First-principles data

One Br atom captured by the Al monovacancy in cubic cobalt monoaluminide (space group Pm-3m, no. 221) was studied in DFT (r2SCAN) (remark: not checked against measurements; run without spin, though r2SCAN would give the crystal moments; the small cell strains the interstitial, raising its energy), where its log₁₀ cv for 50% Br trapping at 100 °C (cv in vacancies per host atom) equals -103.1, its log₁₀ cv for 50% Br trapping at 400 °C (cv in vacancies per host atom) equals -57.4 and its log₁₀ cv for 50% Br trapping at 800 °C (cv in vacancies per host atom) equals -36.3.